Calculated properties

Crystal & Symmetry & System & Theory & Remark & Result & experiment \\
\hline
orthorhombic magnesium germanium nitride & Pna2$_1$, no. 33 & cobalt-for-germanium substitution (CoGe), 1 of 8 replaced & r2SCAN & - & net spin moment of the cell 5 μB; largest spin moment on one atom 2.931 μB & - \\
CrRh (110) & P4/mmm, no. 123 & 5.5 Å thick & MACE-MPA-0 (machine-learned potential) & - & surface energy 2.21 J/m2 & - \\
KI & Fm-3m & - & AM05 & - & longitudinal speed of sound in a polycrystal 2.432 km/s; transverse speed of sound in a polycrystal 1.373 km/s; elastic Debye temperature 127.3 K & longitudinal speed of sound = 2.57 km/s (298 K), transverse speed of sound = 1.375 km/s (rock salt, single crystal, 300 K, Hill average of single-crystal constants, ultrasonic pulse), Debye temperature = 132 K (limit as T approaches 0 K) \\
RhPd (11$\bar{2}$0) & P3m1, no. 156 & 5.4 Å thick & PBEsol & - & work function 4.98 eV & - \\
La$_6$AlSb$_2$ & P$\bar{6}$2m, no. 189 & - & PET-OMAD-S (machine-learned potential) & - & energy of formation -0.68 eV/atom & - \\
SrZrPd$_2$ (110) & P4/mmm, no. 123 & 7.2 Å thick & mBEEF & - & work function 3.03 eV & - \\
AgCu$_3$ (101) & P4/nmm, no. 129 & 8.0 Å thick & PBEsol & - & density of states within about 0.2 eV of the Fermi level 0.333 states/eV per atom & - \\
RaFAt (100) & P4/nmm, no. 129 & 9.6 Å thick & HSE06 & - & mean distance to the nearest neighbour 2.998 Å; distance between the film's outermost nuclei 7.668 Å; shortest distance between two atoms 2.623 Å & - \\
ordered Hf$_{0.5}$Ti$_{2.5}$NbN$_4$ & I4/mmm, no. 139 & neutral niobium-site vacancy (VNb), 32 atoms per supercell & HSE06 & - & density of states within about 0.4 eV of the Fermi level 0.323 states/eV per atom & - \\
ordered Ge$_{0.75}$Si$_{0.25}$ & P3m1, no. 156 & arsenic-for-silicon substitution (AsSi) (site 1 of 4), 1 of 12 replaced & r2SCAN+rVV10 & doubtful & net spin moment of the cell 0.250 μB; largest spin moment on one atom 0.022 μB & - \\
MgY$_3$Sc$_3$Se$_8$ & R$\bar{3}$m, no. 166 & neutral hydrogen interstitial ($\mathrm{H_{i}}$), pure-element reservoirs, 30-atom supercell & PBEsol & - & defect formation energy 0.26 eV & - \\
cadmium silicon phosphide chalcopyrite & - & gadolinium-for-cadmium substitution (GdCd), 1 of 8 replaced & PBEsol & - & theoretical widest gap near the Fermi level 1.123 eV; theoretical gap between filled and empty levels 0.000 eV & undoped CdSiP2 (chalcopyrite, I-42d): band gap = 2.2 eV (298 K) \\
Ba$_4$N$_2$HBr (11$\bar{2}$0) & R$\bar{3}$m, no. 166 & 10.0 Å thick & HISS & - & theoretical band gap 1.74 eV & - \\
Zr$_2$TiIr$_2$RhIn$_3$ & Amm2, no. 38 & - & r2SCAN+SOC & doubtful: the average over energy may be far from the value at the Fermi level itself, and can even change the other way & density of states within about 0.4 eV of the Fermi level 0.427 states/eV per atom & - \\
TiNi$_3$Zn$_2$ (10$\bar{1}$0) & P$\bar{3}$m1, no. 164 & 7.1 Å thick & HISS & - & work function 3.97 eV & - \\
L12 Ni$_3$Ge & - & cobalt-for-germanium substitution (CoGe), 1 of 8 replaced & AM05 & - & density of states within about 0.4 eV of the Fermi level 0.872 states/eV per atom; spin polarisation near the Fermi level -26.45 %; net spin moment of the cell 5.616 μB; largest spin moment on one atom 1.995 μB & - \\